We ran LAK on one F atom replacing O in a W(110)/m-HfO2(010)/W(110) heterostructure enriched in O by 5.6 atoms/nm² (9.9 Å from the electrode's outer plane at interface 1, in the monoclinic HfO2, at a site bonded to 3 Hf, 9.4×10¹³ per cm²) (remark: one site in one model) and found that its defect charge state with EF aligned to the electrode Fermi level is 1 e, its change in the electrode's Bader electron count caused by the defect is 0.41 and its net Bader charge of the F atom is -0.82 e.
We ran HSE06 on a Cu substitutional on Hf in baddeleyite-type HfO2 (charge 0, spin 1/2, about C1 symmetry, nucleus: O with 3 Hf at 2.07 to 2.15 Å, 2.66 Å from the atom with the most spin) (remark: a lower, rearranged state exists) and found that its ¹⁷O isotropic hyperfine coupling constant is -5.52 MHz, its axial component of the ¹⁷O hyperfine tensor, (A∥ − A_iso)/2 is -4.90 MHz, its ¹⁷O quadrupole coupling constant is 1.14 MHz, its η is 0.57, its N↑ − N↓ in the atom's Voronoi cell is 0.026 electrons and its local s-channel spin population (PAW-sphere projection) is 0.001 electrons.
We ran B2GP-PLYP-D3(BJ)//ωB97X-D3(BJ) on the gas-phase dissociation CHCl=CHCl → CHClCCl + H (parent molecule: (Z)-1,2-dichloroethylene) (remark: not checked against measurements) and found that its BDE(0 K) is 4.60 eV.
When MoCl5/α-cristobalite SiO2(101), surface groups: 2.4 OSiMe3 nm⁻² + 2.4 OH nm⁻² (coverage 0.61 per nm², intact) is calculated with r2SCAN+rVV10 (remark: distant slab atoms move, so it may depend on the cell's size; one of several forms of this termination), the shortest Mo(adsorbate)-O(surface) bond length is 2.30 Å, the O-H(surf)···Cl hydrogen bond length (shortest, H···Cl) is 2.48 Å and the largest Δr(Mo–Cl) upon adsorption is 0.047 Å.